First-principles data

formula & space group & system & method & remark & result \\
\hline
sinoite (Si$_2$N$_2$O) & - & C atom occupying a N lattice site, net spin 0 μB at charge +1 and 1 μB at charge 0 & r²SCAN & a lower electronic state was found; one charge would lose its carrier to a band; such barriers missed their lab check, and real ones can be far lower & ΔE$_b$ for hole capture, q = 0 (classical, from potential energy curves along the configuration coordinate) 0.37 eV; Marcus-theory energy barrier to hole capture, initial charge 0 0.36 eV \\
quartz (SiO$_2$) & P3$_2$21 & interstitial H atom neighboring a Sn atom occupying a Si lattice site, net spin 0 μB at charge +1 and 1 μB at charge 0 & HSE06 & such barriers missed their lab check, and real ones can be far lower & ΔE$_b$ for hole capture, q = 0 (classical, from potential energy curves along the configuration coordinate) 1.36 eV; Marcus-theory energy barrier to hole capture, initial charge 0 0.67 eV \\
hexagonal La$_2$O$_3$ & P-3m1 & N atom occupying an O lattice site, net spin 0 μB at charge +7 and 1 μB at charge +6, in a metastable form at charge +7 & r²SCAN & it has rearranged away from the named sites; one charge is never the lowest (negative U); an unsure charge correction; one charge would lose its carrier to a band; the host also self-traps holes; such barriers missed their lab check, and real ones can be far lower & ΔE$_b$ for hole capture, q = +6 (classical, from potential energy curves along the configuration coordinate) 0.77 eV \\
GaN & - & P atom occupying a N lattice site neighboring a Ca atom occupying a Ga lattice site, net spin 1 μB at charge +2 and 0 μB at charge +1, in a metastable form at charge +2 & r²SCAN & it has rearranged away from the named sites; one charge is never the lowest (negative U); one charge would lose its carrier to a band; such barriers missed their lab check, and real ones can be far lower & ΔE$_b$ for hole capture, q = +1 (classical, from potential energy curves along the configuration coordinate) 0.38 eV \\